{"formula": "CsLiZnTe2", "sg": "I-4m2, No. 119", "xc": "HSEsol", "magnetic moment per atom [μB/atom]": 0.0}
{"formula": "Ti4VS5", "sg": "P-6m2, No. 187", "case": "spin polarisation off", "xc": "r2SCAN meta-GGA", "mass density [g cm⁻³]": 4.61, "atomisation energy per atom [eV atom⁻¹]": 5.32, "DOS at the Fermi level [per eV per atom]": 0.411}